DFT-PBEsol predicts that Nb4C3N in Pm-3m (remark: doubtful: it includes the strain energy of another functional's geometry) has a ΔH_mix relative to NbC (Fm3̄m) and NbN (Fm3̄m) of -18.06 meV per atom.
MACE-MPA-0 (machine-learned potential) gives Nb₄CN₃ in Pm3̄m (remark: doubtful: the cell and its end members may not have kept one structure) a ΔH_mix relative to NbC (Fm3̄m) and NbN (Fm3̄m) of 28.59 meV per atom.